| Crystal | Space group | System | Theory | Result |
|---|---|---|---|---|
| YGa(BO3)2 | R-3 | - | DFT-r2SCAN | optical dielectric constant calculated with r2SCAN 3.33 |
| Ga5 K1 P6 Sn1 | No. 156 | temperature: 300 | Boltzmann equation in the hybrid HSE06 | orientationally averaged κph at T = 300 K from the BTE with HSE06 force constants 13.60 W m-1 K-1; HSE06 lattice thermal conductivity along the least conductive direction at 300 K 2.77 W m-1 K-1; lattice thermal conductivity anisotropy κ_max/κ_min at 300 K (HSE06) 6.9; mean phonon Γ/ω (HSE06, 300 K) 0.6 %; ratio of coherences' conductivity κC to total lattice thermal conductivity at 300 K (Boltzmann equation, HSE06) 0.66 % |